formula & symmetry & functional & shear modulus [GPa] & modulus of elasticity [GPa] & Poisson's ratio σ & D$_{calc}$ [g/cm3] & B [GPa] & A$_{U}$ \\
\hline
Zr$_{6}$PtSb$_{2}$ & P$\bar{6}$2m, No. 189 & r²SCAN & 64.2 & 164 & 0.28 & 8.26 & 125 & 0.19 \\
Ti4AlSb & C2/m & r²SCAN & 70.2 & 177 & 0.26 & 5.43 & 123 & 0.67 \\
W$_{3}$MoTe$_{2}$Se$_{2}$S$_{4}$ & P3m1, No. 156 & r²SCAN+rVV10 & 37.1 & 90.6 & 0.22 & 8.05 & 40.7 & 4.3 \\
SmAu2Al2 & P4/nmm, #129 & r²SCAN & 42.1 & 112 & 0.33 & 10 & 111 & 0.25 \\
Ba$_{4}$Pd$_{2}$O & I4/mmm, No. 139 & r²SCAN & 14.2 & 37.7 & 0.32 & 5.75 & 35.4 & 0.26 \\
Ti$_{2}$Nb$_{8}$Mo & C2/m, No. 12 & r²SCAN & 42.4 & 117 & 0.38 & 8.03 & 168 & 0.50 \\
Pd$_{4}$Ag$_{3}$Zn & I4/mmm, No. 139 & r²SCAN & 36.9 & 102 & 0.38 & 10.8 & 141 & 5.9 \\
MgIrP & P2$_{1}$/c, No. 14 & r²SCAN & 62.6 & 160 & 0.28 & 8.86 & 117 & 0.47 \\
AgSO$_{3}$F & P2$_{1}$, No. 4 & r²SCAN & 8.5 & 23.4 & 0.38 & 4.11 & 26.9 & 1.3 \\
Li$_{3}$FeO$_{4}$ & P2/c, No. 13 & r²SCAN+U & 76.6 & 184 & 0.20 & 3.57 & 102 & 0.43 \\
Sr2PdCuAs2 & P-6m2 & r²SCAN & 37.8 & 95.5 & 0.26 & 5.94 & 64.8 & 0.25 \\
La4BiAs2P & P2/m & r²SCAN+rVV10 & 40.8 & 102 & 0.25 & 6.40 & 67.4 & 0.93 \\
NbSi & Cmcm, No. 63 & r²SCAN & 106 & 271 & 0.27 & 6.55 & 195 & 0.45 \\
Sr$_{2}$Cu$_{3}$AgGe$_{4}$ & P$\bar{4}$m2, No. 115 & r²SCAN & 36.4 & 94.2 & 0.30 & 6.62 & 76.6 & 0.15 \\
HfRh$_{2}$Pt & P4/mmm, No. 123 & r²SCAN & 135 & 344 & 0.27 & 15.7 & 247 & 0.31 \\
Ca$_{8}$Pt$_{2}$Cu & Cm, No. 8 & r²SCAN & 8.2 & 22.4 & 0.37 & 3.83 & 29.1 & 5.0 \\
TiRh$_{3}$Ga$_{2}$ & Cmmm, No. 65 & r²SCAN & 68.1 & 184 & 0.35 & 9.85 & 211 & 1.8 \\
double perovskite LiLa$_{2}$MoO$_{6}$ & - & r²SCAN+U & 51.7 & 133 & 0.28 & 6.27 & 98.1 & 0.60 \\
Ca$_{5}$Pd$_{4}$Ag & P4/mmm, No. 123 & r²SCAN & 25.6 & 66.5 & 0.30 & 5.49 & 55.9 & 0.00 \\
C$_{4}$H$_{8}$CuF$_{2}$N$_{2}$O$_{2}$ & P2$_{1}$/c, No. 14 & r²SCAN+rVV10 & 10.3 & 25.8 & 0.26 & 2.13 & 15.4 & 1.2 \\
Ca$_{2}$In$_{3}$Ge$_{2}$ & Cmmm, No. 65 & r²SCAN & 20.1 & 52.4 & 0.30 & 5.34 & 43.9 & 1.4 \\
La$_{4}$O$_{4}$Se$_{2}$S & Amm2, No. 38 & r²SCAN & 36.1 & 94.5 & 0.31 & 5.90 & 81.8 & 1.2 \\
TiPdZn$_{2}$ & F$\bar{4}$3m, No. 216 & r²SCAN & 36.6 & 101 & 0.38 & 8.17 & 144 & 9.6 \\
TiFe3Si2 & P-3m1 & r²SCAN & 169 & 416 & 0.23 & 6.91 & 258 & 0.02 \\
BaAu$_{2}$GeSe$_{3}$S & P1, No. 1 & r²SCAN+rVV10 & 10.8 & 29.3 & 0.36 & 6.76 & 32.6 & 2.0 \\
NbTeSe & R3m, No. 160 & r²SCAN+rVV10 & 26.4 & 65.2 & 0.24 & 6.67 & 35.4 & 2.1 \\
Sr$_{2}$Ca$_{2}$Bi$_{2}$O & I4/mmm, No. 139 & r²SCAN+rVV10 & 33.3 & 81.0 & 0.21 & 5.78 & 47.1 & 0.31 \\
η-Mn3N2 & I4/mmm & r²SCAN & 93.0 & 228 & 0.23 & 6.05 & 137 & 0.42 \\
Ta$_{6}$WFe$_{5}$ & Cmmm, No. 65 & r²SCAN & 87.7 & 230 & 0.31 & 14.5 & 204 & 0.03 \\
Pd3In2Bi2 & R-3m & r²SCAN+rVV10 & 21.6 & 58.0 & 0.34 & 10.6 & 51.7 & 0.97 \\
Ca$_{3}$Ru$_{4}$Ga$_{4}$ & I$\bar{4}$3m, No. 217 & r²SCAN & 42.4 & 111 & 0.31 & 6.02 & 98.4 & 0.02 \\
BaLaSi$_{4}$N$_{7}$ & P6$_{3}$mc, No. 186 & r²SCAN & 83.8 & 215 & 0.28 & 4.84 & 165 & 0.08 \\